Simulation summary

PET-OMat-S (machine-learned potential) run on MnFeSb in P-62m finished: stiffness matrix element C44 = 35.29 GPa, ν_H = 0.410, polycrystalline P-wave velocity = 3.902 km s⁻¹, S-wave velocity of the polycrystalline material = 1.524 km s⁻¹, Debye temperature (elastic) = 205.1 K
PET-OMat-S (machine-learned potential) run on Nb6PtPd in P4/mmm finished: stiffness matrix element C44 = 48.41 GPa
PET-OMat-S (machine-learned potential) run on MnFe2CoNi8 in P4mm finished: stiffness matrix element C44 = 133.0 GPa, ν_H = 0.270, polycrystalline P-wave velocity = 5.839 km s⁻¹, S-wave velocity of the polycrystalline material = 3.279 km s⁻¹, Debye temperature (elastic) = 487.1 K
SevenNet-0 (machine-learned potential) run on CsNaPb2F6 in R3 finished: stiffness matrix element C44 = 14.03 GPa, ν_H = 0.367, polycrystalline P-wave velocity = 2.797 km s⁻¹, S-wave velocity of the polycrystalline material = 1.280 km s⁻¹, Debye temperature (elastic) = 156.3 K
r²SCAN+rVV10 run on Mo in Im-3m finished: stiffness matrix element C44 = 110.7 GPa, ν_H = 0.297, polycrystalline P-wave velocity = 6.675 km s⁻¹, S-wave velocity of the polycrystalline material = 3.584 km s⁻¹, Debye temperature (elastic) = 477.0 K; vs experiment: C44 110 GPa (single crystal, 293 K, ultrasonic), Poisson's ratio 0.31 (polycrystal, arc-cast), longitudinal speed of sound 6475 m/s (293 K), transverse speed of sound 3.41 km/s (bcc, at 2.25 MHz), Debye temperature 379 K (calorimetric)
GFN1-xTB (tight binding) run on Ga3As2P in P3m1, constrained to the In3As2P lattice finished: stiffness matrix element C44 = 22.75 GPa, ν_H = 0.155, polycrystalline P-wave velocity = 3.876 km s⁻¹, S-wave velocity of the polycrystalline material = 2.476 km s⁻¹, Debye temperature (elastic) = 268.3 K
PET-OMAD-S (machine-learned potential) run on In5Ga2NAs6 in R3m finished: stiffness matrix element C44 = 23.09 GPa
PET-OMAD-S (machine-learned potential) run on In2Ga3AuAs6 in P3m1 finished: stiffness matrix element C44 = 13.75 GPa, ν_H = 0.358, polycrystalline P-wave velocity = 3.782 km s⁻¹, S-wave velocity of the polycrystalline material = 1.779 km s⁻¹, Debye temperature (elastic) = 204.7 K
Stillinger-Weber (force field) run on Zn6S3Se2Te in P3m1 finished: stiffness matrix element C44 = 30.08 GPa, ν_H = 0.332, polycrystalline P-wave velocity = 5.457 km s⁻¹, S-wave velocity of the polycrystalline material = 2.736 km s⁻¹, Debye temperature (elastic) = 323.6 K
SevenNet-0 (machine-learned potential) run on InAlSn4P2 in P-6m2 finished: stiffness matrix element C44 = 17.07 GPa
SevenNet-0 (machine-learned potential) run on ScGaAl2O6 in R3 finished: stiffness matrix element C44 = 89.48 GPa, ν_H = 0.300, polycrystalline P-wave velocity = 8.614 km s⁻¹, S-wave velocity of the polycrystalline material = 4.605 km s⁻¹, Debye temperature (elastic) = 714.7 K
SevenNet-l3i5 (machine-learned potential) run on PbCaFe2O6 in P4/mmm finished: stiffness matrix element C44 = 58.59 GPa
revPBE+D3(BJ) run on MgGeN2 (magnesium germanium nitride) in R3m finished: stiffness matrix element C44 = 43.51 GPa
PET-MAD-S 1.6 (machine-learned potential) run on YIn2N3 in P-3m1 finished: stiffness matrix element C44 = 81.50 GPa, ν_H = 0.260, polycrystalline P-wave velocity = 6.239 km s⁻¹, S-wave velocity of the polycrystalline material = 3.555 km s⁻¹, Debye temperature (elastic) = 498.1 K
GGA-PBE run on Pb2CdSeTe2 in P3m1, 3 GPa finished: stiffness matrix element C44 = 31.27 GPa, ν_H = 0.329, polycrystalline P-wave velocity = 3.293 km s⁻¹, S-wave velocity of the polycrystalline material = 1.661 km s⁻¹, Debye temperature (elastic) = 178.9 K
SevenNet-l3i5 (machine-learned potential) run on Nb2TaCN2 in I4mm finished: stiffness matrix element C44 = 68.28 GPa, ν_H = 0.329, polycrystalline P-wave velocity = 6.451 km s⁻¹, S-wave velocity of the polycrystalline material = 3.260 km s⁻¹, Debye temperature (elastic) = 487.0 K